Calculated properties

We ran PET-MAD-S 1.6 (machine-learned potential) on AuNaTe4 (P2/c) (remark: doubtful: it relaxed to a cell whose proportions differ from the given one's by over 8%; without LO-TO splitting) and found that its top zone-centre optical mode is 174 1/cm.
We ran WC on V4AlSe8 (F-43m) (constrained to the V4AlS8 lattice) and found that its electronic DOS in a window of about ±0.4 eV centered on the Fermi energy is 0.686 states/eV per atom and its maximum atom-resolved spin moment is 0.000 Bohr magnetons.